At the DFT (r2SCAN) level, the (213) surface of Pr2AuP3 (space group Pnma) shows a WF of 4.07 eV.

According to RPBE, Pd₅BaAs₂(101) (space group Immm, orthorhombic) has a WF of 4.00 eV.

According to DFT (r2SCAN), Co₅Fe₄(301) (space group I4/mmm, tetragonal) has a WF of 4.86 eV.

According to DFT (r2SCAN), the (11-20) surface of Mg5Pd2 (space group P63/mmc) has a WF of 3.76 eV.

At the DFT (r2SCAN) level, PtRu₂Ta(212) (space group P4/mmm, tetragonal) shows a WF of 4.58 eV.

According to r²SCAN+rVV10, SnCu₂Te₃(010) (space group Cc, monoclinic) has a WF of 5.16 eV.

According to DFT (r2SCAN), RuYB₂(101) (space group Pnma, orthorhombic) has a WF of 2.43 eV.

At the DFT (LDA) level, Mg₅SrGe₂(103) (space group Immm, orthorhombic) shows a WF of 4.03 eV.

At the DFT (r2SCAN) level, Al₂Ti₆C(111) (space group Fm-3m, cubic) shows a WF of 4.43 eV.

According to DFT (r2SCAN), Ag₆MgLi₃(110) (space group P4mm, tetragonal) has a WF of 3.78 eV.

According to DFT (r2SCAN), Zn₂Pd₅As(041) (space group Pbam, orthorhombic) has a WF of 4.81 eV.

At the r²SCAN+rVV10 level, In₂Sc₃Se₆(001) (space group C2/m, monoclinic) shows a WF of 4.31 eV.

At the r²SCAN+rVV10 level, InY₃N(211) (space group Pm-3m, cubic) shows a WF of 2.95 eV.

According to DFT (r2SCAN), Au₂Ba₃(0001) (space group R-3, rhombohedral) has a WF of 2.40 eV.

At the DFT (r2SCAN) level, the (10-17) surface of Y2Co3Si (space group R-3m) shows a WF of 2.96 eV.

According to DFT (r2SCAN), Al₅Cu₄Ni(201) (space group C2/m, monoclinic) (nonmagnetic calculation) has a WF of 4.29 eV.

At the DFT (PBEsol) level, the (112) surface of Sc16MnAl47 (space group I4/mmm) shows a WF of 3.96 eV.

According to r²SCAN+rVV10, tetragonal Nb₃Si(130) has a WF of 3.97 eV.

According to DFT (r2SCAN), MoUSi(100) (space group Pnma, orthorhombic) has a WF of 4.37 eV.

At the DFT (r2SCAN) level, CrB-type ScSi(111) shows a WF of 4.09 eV.

At the DFT (r2SCAN) level, SnScH(041) (space group Cmcm, orthorhombic) shows a WF of 3.89 eV.

At the r²SCAN+rVV10 level, NaCl-type InTe(210) shows a WF of 4.44 eV.

According to DFT (r2SCAN), Pd₅B(12-1) (space group P2₁/c, monoclinic) has a WF of 4.61 eV.

At the DFT (r2SCAN) level, D019 Co₃W(10-11) shows a WF of 4.67 eV.

According to DFT (r2SCAN), InY₂Ge₂(210) (space group P4/mbm, tetragonal) has a WF of 3.92 eV.

According to DFT (r2SCAN), TaThC₂(101) (space group Pnma, orthorhombic) has a WF of 2.45 eV.

According to DFT (r2SCAN), VNb₃(010) (space group Cmcm, orthorhombic) has a WF of 4.45 eV.

According to r²SCAN+rVV10, the (100) surface of La3CuSi2 (space group Pnma) has a WF of 3.02 eV.

According to DFT (r2SCAN), the (21-30) surface of Hf2CoAl3 (space group P63/mmc) has a WF of 4.08 eV.

At the DFT (r2SCAN) level, the (130) surface of V3SiC (space group Cmcm) shows a WF of 4.61 eV.

At the r²SCAN+rVV10 level, Y₆CN₂(10-1) (space group C2/m, monoclinic) shows a WF of 3.05 eV.

At the DFT (r2SCAN) level, Bi₂CuZr₆(10-10) (space group P-62m, hexagonal) shows a WF of 3.79 eV.